First-principles data

formula	theory	remark	single-path hopping rate in the most favorable direction at 25 °C [s⁻¹]	single-path hopping rate in the most favorable direction at 100 °C [s⁻¹]	single-path hopping rate in the most favorable direction at 250 °C [s⁻¹]	single-path hopping rate in the most favorable direction at 400 °C [s⁻¹]
Cu adatom on pseudomorphic 2 ML W/Ta(110)	transition-state theory on r²SCAN+rVV10	not checked against measurements; the added element's arrangement is assumed	380000	6.9e+06	1.9e+08	1.2e+09
Ir adatom on Ru(101̄0)	transition-state theory on r²SCAN+rVV10 with PBEsol's prefactor	this method missed its lab check on barriers; the slab's magnetism may be an artefact	410	49000	1.1e+07	2.3e+08
Na adatom on Co(0001)	transition-state theory on RPBE	the same calculation in r2SCAN+rVV10 missed its lab check on barriers; the prefactor is assumed, and may be tenfold off; only a scale, as the barrier is under 3 kT	5.1e+12	6.7e+12	9.8e+12	1.3e+13
isolated Cu adatom on Cu(100) with 0.25 ML of Ti substituted into the surface layer	transition-state theory on RPBE with PBEsol's prefactor	not checked against measurements; the added element's arrangement is assumed	69000	2.6e+06	1.7e+08	1.7e+09